First-principles data

Ta4Nb4SiCN4 in C222, No. 21, (001) plane strained biaxially by -4.5%, remaining dimensions unchanged; PET-MAD-S 1.6 (machine-learned potential); strain energy: 103.0 meV/atom; average in-plane stress (tensile positive): -31.01 GPa
Fe3Co3Ni4 in P4mm, No. 99, [001] axis strained by +2%, remaining dimensions unchanged; MEAM (force field); strain energy: 4.158 meV/atom; uniaxial stress (tension positive): 5.782 GPa
ZnSiN2 in P3m1, No. 156, (0001) plane strained biaxially by +1.5%, remaining dimensions unchanged; PET-OMat-S (machine-learned potential); strain energy: 5.846 meV/atom; average in-plane stress (tensile positive): 5.625 GPa
GeSiO4 in Cmmm, +2% uniaxial strain along [010]; DFT-PBE; strain energy: 4.310 meV/atom; uniaxial stress (tension positive): 7.899 GPa
HfZrS2Se2 in P-3m1, No. 164, +1% biaxial strain parallel to (0001); PET-OMAD-S+D3(BJ) (machine-learned potential); strain energy: 1.752 meV/atom; average in-plane stress (tensile positive): 1.317 GPa
MoCo2Al in Fm-3m, +3% uniaxial strain along [001]; SevenNet-l3i5 (machine-learned potential); strain energy: -2.388 meV/atom; uniaxial stress (tension positive): -2.194 GPa
CuHFCl in R3m, No. 160, -1% biaxial strain parallel to (0001); DFT (LDA); strain energy: 0.947 meV/atom; average in-plane stress (tensile positive): -0.992 GPa
Fe2CoPt3Ni2 in Pmm2, No. 25, (001) plane strained biaxially by +1.5%, remaining dimensions unchanged; MACE-MPA-0 (machine-learned potential); strain energy: 8.914 meV/atom; average in-plane stress (tensile positive): 6.932 GPa
Sc4COCl4, free-standing 2D crystal, +1.5% in-plane biaxial strain; PET-MAD-S 1.6 (machine-learned potential); strain energy: 4.309 meV/atom; average in-plane stress (tensile positive): 2.274 N/m
Hf3Nb3C5 in Cm, No. 8, (100) plane strained biaxially by -3%, remaining dimensions unchanged; MACE-MPA-0 (machine-learned potential); strain energy: 46.29 meV/atom; average in-plane stress (tensile positive): -20.84 GPa
ordered Cd0.8Zn0.2O in R-3m, No. 166, -0.8% biaxial strain parallel to (0001); DFT-PBEsol; strain energy: 1.158 meV/atom; average in-plane stress (tensile positive): -1.715 GPa
ZrSnSe4, free-standing 2D crystal, -1.2% in-plane uniaxial strain perpendicular to the shortest lattice vector; SevenNet-0 (machine-learned potential); strain energy: 0.553 meV/atom; 2D uniaxial stress σ (positive in tension): -0.348 N/m
Pb2HfTiO6 in P4mm, No. 99, +2% biaxial strain parallel to (001); PET-OMat-S (machine-learned potential); strain energy: 7.137 meV/atom; average in-plane stress (tensile positive): 4.210 GPa
ZnCdO2 in Cm, -2% biaxial strain in the (010) plane; DFT-PBE; strain energy: 4.705 meV/atom; average in-plane stress (tensile positive): -2.456 GPa
Al2NP in R3m, No. 160, (11-20) plane strained biaxially by +2%, remaining dimensions unchanged; DFT (LDA); strain energy: 10.35 meV/atom; average in-plane stress (tensile positive): 5.480 GPa
cubic perovskite LaAlO3, -1.6% [111] uniaxial strain; PET-OMat-S (machine-learned potential); strain energy: 3.207 meV/atom; uniaxial stress (tension positive): -5.879 GPa
InN in F-43m, +3% uniaxial strain along [110]; PET-OMat-S (machine-learned potential); strain energy: 6.747 meV/atom; uniaxial stress (tension positive): 4.319 GPa
Nb3V3As2 in R32, No. 155, +1.6% [11-20] uniaxial strain; DFT (LDA); strain energy: 2.632 meV/atom; uniaxial stress (tension positive): 3.763 GPa
ordered GeS0.25Se0.75 in Pm, No. 6, +2% [100] uniaxial strain; r2SCAN+rVV10; strain energy: 0.546 meV/atom; uniaxial stress (tension positive): 0.462 GPa
ZrTi3O8 in Cm, +0.8% biaxial strain in the (100) plane; PET-OMat-S (machine-learned potential); strain energy: 1.229 meV/atom; average in-plane stress (tensile positive): 1.862 GPa
chalcopyrite MgSiN2, +3% [110] uniaxial strain; DFT-PBE; strain energy: 5.306 meV/atom; uniaxial stress (tension positive): 4.998 GPa
RhSb3 in Im-3, -1.2% biaxial strain in the (001) plane; MACE-MPA-0 (machine-learned potential); strain energy: 5.305 meV/atom; average in-plane stress (tensile positive): -2.821 GPa
Pb2Sn8Se5Te5 in Cm, No. 8, -1.6% biaxial strain parallel to (001); DFT-PBEsol; strain energy: 3.890 meV/atom; average in-plane stress (tensile positive): -1.393 GPa
LaYAl2O6 in R32, -1% biaxial strain in the (10-10) plane; MACE-MPA-0 (machine-learned potential) (remark: doubtful: the cells may differ in a second way, such as a distortion that only some of them made, so their differences needn't come from the stated change); strain energy: 2.575 meV/atom
CrSi2 in P6422, -1.5% biaxial strain in the (0001) plane; DFT-PBE; strain energy: 7.681 meV/atom; average in-plane stress (tensile positive): -6.761 GPa
Si4GeC3 in P-43m, No. 215, (001) plane strained biaxially by +3%, remaining dimensions unchanged; CHGNet 0.3.0 (machine-learned potential); strain energy: 25.27 meV/atom; average in-plane stress (tensile positive): 10.14 GPa
InGaAsSb in R3m, -2% biaxial strain in the (0001) plane; PET-OMat-S (machine-learned potential); strain energy: 6.154 meV/atom; average in-plane stress (tensile positive): -1.682 GPa
ordered Sn0.25Si0.25Ge0.5 in P3m1, No. 156, +3% biaxial strain parallel to (0001); PET-OMAD-S (machine-learned potential); strain energy: 16.77 meV/atom; average in-plane stress (tensile positive): 3.439 GPa
stannite Cu2ZnSnSe4, -0.8% biaxial strain parallel to (001); DFT-PBEsol; strain energy: 0.710 meV/atom; average in-plane stress (tensile positive): -0.582 GPa
Cu7Zn in P2/m, No. 10, +1.6% biaxial strain parallel to (001); PW91 (remark: doubtful: it includes the strain energy of another functional's geometry); strain energy: 5.680 meV/atom
ZrTiV2Co4Si4 in Pm, No. 6, +1% biaxial strain parallel to (001); PET-OMat-S (machine-learned potential); strain energy: 2.263 meV/atom; average in-plane stress (tensile positive): 2.756 GPa
Ba3SnTi2O9 in P4/mmm, No. 123, +1.6% [001] uniaxial strain; PET-OMat-S (machine-learned potential); strain energy: 2.229 meV/atom; uniaxial stress (tension positive): 3.217 GPa